DFT results

Compound, Symmetry, System, Theory, Remark, Result, measured
ordered YTa0.5Nb0.5O4, No. 5, -, r2SCAN, -, theoretical band gap Eg 4.13 eV, -
GaFe, No. 221, -, LDA, -, magnetic moment 0.35 μB per atom, -
Zn3CdS4, P-43m, -, PET-OMat-S+D3(BJ) (machine-learned potential), -, cell volume per atom 20.8 Å^3/atom, -
ordered In0.5Ga0.5As0.5Sb0.5, No. 25, "(010) surface plane, slab thickness = 19.8 Å", PBE, -, vacuum work function 4.44 eV, -
CdS, No. 194, "(10-10) surface plane, slab thickness = 6.6 Å", r2SCAN, -, theoretical lowest direct bandgap 1.253 eV, bulk CdS (P63mc): band gap 2.4 eV (295 K)
In2NAs, R3m, "Cd substituting for In (3-fold site), under -2% of biaxial strain in the (0001) plane (on the ordered crystal's own axes), 7.14% Cd", r2SCAN+SOC, -, average DOS within approximately ±0.4 eV of the Fermi level 0.166 states/eV per atom, -
Al2Ga3InP6, No. 1, -, PBE, -, formation energy per atom -0.46 eV/atom, -
ordered In0.25Al0.75As, No. 160, "substitutional Sn impurity at the As site (site 4 of 4), 25% Sn-doped", r2SCAN, doubtful, net magnetic moment of the simulation cell (spin only) 0.306 Bohr magnetons; maximum local spin moment 0.161 Bohr magnetons, -
ordered LiZnAs0.75P0.25, No. 215, "neutral Zn vacancy, supercell size: 24 atoms", PBEsol, -, mean outward displacement of first-shell atoms from the defect site 0.019 Å; maximum host-atom displacement Δr_max 0.156 Å, -
Sc2V, P-6m2, "(11-20) surface, 11.7 Å film", PBE, -, vacuum work function 3.04 eV, -
ordered Mg0.25Cd0.5Zn0.25S, No. 156, "(11-20) surface plane, slab thickness = 6.0 Å", HSE06@PBE, -, theoretical lowest direct bandgap 3.396 eV, -
CuO, P42/mmc, -, PBE, -, average DOS within approximately ±0.4 eV of the Fermi level 0.586 states/eV per atom, -